First-principles data

Within r2SCAN+rVV10 with independent particles and HSE06's gap, where absorption reaches 1 per μm, Cd<sub>3</sub>W<sub>4</sub>Se<sub>8</sub>Br<sub>6</sub> (space group No. 149) is found to have an E(α = 1 μm⁻¹) of 1.91 eV.
ZnAl<sub>2</sub>S<sub>4</sub> (space group No. 166) (gap: HSE06, wavelength: 589, thickness: 500) was studied in r2SCAN with independent particles and HSE06's gap, where absorption reaches 1 per μm (remark: by direct transitions alone, 1.19 eV above the indirect gap), where its E(α = 1 μm⁻¹) equals 3.66 eV.
Cs2PtCl4F (space group P4/mmm) was studied in r2SCAN+rVV10 with independent particles and HSE06's gap, where absorption reaches 1 per μm (remark: 0.88 eV above the gap), where its E(α = 1 μm⁻¹) equals 2.66 eV.
Cd<sub>2</sub>ZnTe<sub>3</sub> (space group No. 36) was studied in r2SCAN+rVV10 with independent particles and r2SCAN+rVV10's gap, where absorption reaches 1 per μm, where its E(α = 1 μm⁻¹) equals 1.48 eV.
RbTi2O2F5 (space group Pmm2) was studied in r2SCAN with independent particles and HSE06's gap, where absorption reaches 1 per μm (remark: 0.49 eV above the gap), where its E(α = 1 μm⁻¹) equals 5.70 eV.
Hg2Mo2O7 (space group P-1) was studied in r2SCAN with independent particles and HSE06's gap, where absorption reaches 1 per μm (remark: by direct transitions alone, 0.21 eV above the indirect gap), where its E(α = 1 μm⁻¹) equals 3.69 eV.
TcF7 (space group Aea2) was studied in r2SCAN+rVV10 with independent particles and HSE06's gap, where absorption reaches 1 per μm (remark: by direct transitions alone, 0.02 eV above the indirect gap), where its E(α = 1 μm⁻¹) equals 3.32 eV.
Rb<sub>2</sub>CuVS<sub>4</sub> (space group No. 70) was studied in r2SCAN+rVV10 with independent particles and HSE06's gap, where absorption reaches 1 per μm (remark: by direct transitions alone, 0.33 eV above the indirect gap), where its E(α = 1 μm⁻¹) equals 2.25 eV.
Within an independent-particle absorption spectrum (r2SCAN+D4, shifted to HSE06's gap), WTe2 (space group P-6m2) is found to have an E(α = 1 μm⁻¹) of 1.43 eV, an independent-particle electronic dielectric constant of 12.32, a long-wavelength birefringence in the independent-particle approximation of 0.896, a static refractive index in the independent-particle approximation of 3.51 and a calculated optical absorption edge minus bandgap of 0.00 eV.
Within r2SCAN+rVV10 with independent particles and HSE06's gap, where absorption reaches 1 per μm, Ba<sub>3</sub>In<sub>2</sub>UO<sub>9</sub> (space group No. 164) (remark: by direct transitions alone, 0.88 eV above the indirect gap) is found to have an E(α = 1 μm⁻¹) of 4.08 eV.
Within r2SCAN+rVV10 with independent particles and HSE06's gap, where absorption reaches 1 per μm, Zn<sub>2</sub>B<sub>2</sub>O<sub>5</sub> (space group No. 8) (gap: HSE06, wavelength: 589, thickness: 500) (remark: by direct transitions alone, 0.35 eV above the indirect gap) is found to have an E(α = 1 μm⁻¹) of 5.54 eV.
Within r2SCAN+rVV10 with independent particles and HSE06's gap, where absorption reaches 1 per μm, K<sub>2</sub>NiC<sub>2</sub> (space group No. 164) is found to have an E(α = 1 μm⁻¹) of 1.14 eV.
GeBrCl4 (space group P-3) (gap: HSE06, wavelength: 589, thickness: 500) was studied in r2SCAN with independent particles and HSE06's gap, where absorption reaches 1 per μm (remark: by direct transitions alone, 2.17 eV above the indirect gap), where its E(α = 1 μm⁻¹) equals 4.59 eV.
Within r2SCAN+rVV10 with independent particles and r2SCAN+rVV10's gap, where absorption reaches 1 per μm, Rb<sub>2</sub>P<sub>3</sub> (space group No. 69) is found to have an E(α = 1 μm⁻¹) of 1.41 eV.
Within an independent-particle absorption spectrum (r2SCAN, shifted to HSE06's gap), CaThV<sub>2</sub>O<sub>8</sub> (space group No. 119) is found to have an E(α = 1 μm⁻¹) of 4.77 eV, an independent-particle electronic dielectric constant of 4.07, a long-wavelength birefringence in the independent-particle approximation of 0.168, a static refractive index in the independent-particle approximation of 2.02, a refractive-index anisotropy Δn at 589 nm (when below the direct energy gap) of 0.182 and a n at 589 nm (for ħω < direct E<sub>g</sub>) of 2.07.
Within r2SCAN+rVV10 with independent particles and r2SCAN+rVV10's gap, where absorption reaches 1 per μm, WOBr<sub>4</sub> (space group No. 79) is found to have an E(α = 1 μm⁻¹) of 1.28 eV.
Within r2SCAN+rVV10 with independent particles and G0W0's gap, where absorption reaches 1 per μm, Al2TeO6 (space group P-31m) is found to have an E(α = 1 μm⁻¹) of 4.70 eV.
Within an independent-particle absorption spectrum (r2SCAN, shifted to HSE06's gap), NaBaAs (space group No. 189) is found to have an E(α = 1 μm⁻¹) of 1.61 eV, an independent-particle electronic dielectric constant of 7.82, a long-wavelength birefringence in the independent-particle approximation of 0.000, a static refractive index in the independent-particle approximation of 2.80, a polarization-dependent absorption edge shift of 0.26 eV and a calculated optical absorption edge minus bandgap of 0.25 eV.
BaTi(AsO<sub>4</sub>)<sub>2</sub> (space group No. 12) was studied in r2SCAN with independent particles and HSE06's gap, where absorption reaches 1 per μm (remark: 0.46 eV above the gap), where its E(α = 1 μm⁻¹) equals 4.81 eV.
TlNi<sub>2</sub>S<sub>3</sub> (space group No. 166) (gap: HSE06, wavelength: 589, thickness: 500) was studied in r2SCAN+rVV10 with independent particles and HSE06's gap, where absorption reaches 1 per μm (remark: by direct transitions alone, 0.10 eV above the indirect gap), where its E(α = 1 μm⁻¹) equals 1.31 eV.
Within r2SCAN with independent particles and r2SCAN's gap, where absorption reaches 1 per μm, BNTe (space group No. 150) (remark: by direct transitions alone, 0.38 eV above the indirect gap) is found to have an E(α = 1 μm⁻¹) of 1.01 eV.
Within r2SCAN+rVV10 with independent particles and HSE06's gap, where absorption reaches 1 per μm, Rb2RhCl4F (space group P4/mmm) (remark: by direct transitions alone, 1.32 eV above the indirect gap) is found to have an E(α = 1 μm⁻¹) of 3.48 eV.
GeAs (space group P2/m) was studied in r2SCAN with independent particles and optB86b-vdW's gap, where absorption reaches 1 per μm (remark: by direct transitions alone, 0.66 eV above the indirect gap), where its E(α = 1 μm⁻¹) equals 1.18 eV.
demicheleite-(I) (BiSI) (space group Pnma) was studied in r2SCAN+rVV10 with independent particles and r2SCAN+rVV10's gap, where absorption reaches 1 per μm, where its E(α = 1 μm⁻¹) equals 2.10 eV.
Within r2SCAN with independent particles and HSE06's gap, where absorption reaches 1 per μm, Ca<sub>2</sub>NH (space group No. 166) (gap: HSE06, wavelength: 589, thickness: 500) is found to have an E(α = 1 μm⁻¹) of 3.23 eV.
Tl<sub>2</sub>PtBr<sub>4</sub> (space group No. 139) (gap: HSE06, wavelength: 589, thickness: 500) was studied in r2SCAN with independent particles and HSE06's gap, where absorption reaches 1 per μm (remark: by direct transitions alone, 1.72 eV above the indirect gap), where its E(α = 1 μm⁻¹) equals 3.91 eV.
AgCd<sub>2</sub>AlSe<sub>4</sub> (space group No. 121) was studied in r2SCAN+rVV10 with independent particles and HSE06's gap, where absorption reaches 1 per μm, where its E(α = 1 μm⁻¹) equals 1.99 eV.
K<sub>4</sub>ZnPF<sub>3</sub> (space group No. 194) was studied in r2SCAN+rVV10 with independent particles and HSE06's gap, where absorption reaches 1 per μm, where its E(α = 1 μm⁻¹) equals 2.31 eV.
InAlSiS<sub>4</sub> (space group No. 43) was studied in r2SCAN with independent particles and HSE06's gap, where absorption reaches 1 per μm (remark: by direct transitions alone, 0.63 eV above the indirect gap), where its E(α = 1 μm⁻¹) equals 3.35 eV.
Within r2SCAN+rVV10 with independent particles and HSE06's gap, where absorption reaches 1 per μm, BaP<sub>2</sub> (space group No. 14) (remark: 0.38 eV above the gap) is found to have an E(α = 1 μm⁻¹) of 1.51 eV.
Within r2SCAN with independent particles and HSE06's gap, where absorption reaches 1 per μm, TiNbSbO<sub>6</sub> (space group No. 9) (remark: by direct transitions alone, 0.08 eV above the indirect gap) is found to have an E(α = 1 μm⁻¹) of 3.55 eV.
InGa<sub>2</sub>Se<sub>3</sub> (space group No. 12) was studied in r2SCAN+rVV10 with independent particles and HSE06's gap, where absorption reaches 1 per μm, where its E(α = 1 μm⁻¹) equals 2.11 eV.